{"compound": "Y2TeSe3", "space_group": "Imm2, #44", "method": "DFT (r2SCAN)", "ΔEf [eV atom⁻¹]": -1.7}
{"compound": "thortveitite-type Y2Si2O7", "method": "DFT (r2SCAN)", "dω/dP of the highest-frequency Γ-point mode [cm⁻¹ per GPa]": 4.74, "−∂ln ω/∂ln V of the highest-frequency phonon at Γ": 0.63, "∂ω/∂P (highest-energy Raman-active phonon) [cm⁻¹ per GPa]": 6.92, "γ_min for Γ-point modes with ω > 50 cm⁻¹": -2.27, "B (hydrostatic compression) [GPa]": 145, "highest Γ-point phonon frequency without LO–TO splitting [cm⁻¹]": 1081}
{"compound": "ScSn2TaO6", "space_group": "R3m, #160", "method": "r2SCAN, of the electrons alone, at long wavelengths", "optical index n": 2.350, "double refraction": 0.120}
{"compound": "Na2TlBi", "space_group": "Pmmn", "method": "r2SCAN with spin-orbit coupling", "band gap calculated with r2SCAN including spin-orbit coupling [eV]": 0.00}
{"compound": "Cs2P3", "space_group": "Fmmm, #69", "method": "r2SCAN+rVV10", "theoretical Kane energy at the minimum direct band gap [eV]": 0.03}
{"compound": "Li2Ba2MoO6", "space_group": "C2/m, #12", "method": "DFT (r2SCAN)", "cell volume per atom [Å³/atom]": 13}
{"compound": "LiI·H2O", "space_group": "Pmma, #51", "method": "hybrid DFT (HSE06)", "theoretical lowest direct bandgap [eV]": 5.01}
{"compound": "LuRuSi", "space_group": "Pnma, #62", "method": "DFT (r2SCAN)", "ΔEf [eV atom⁻¹]": -0.9}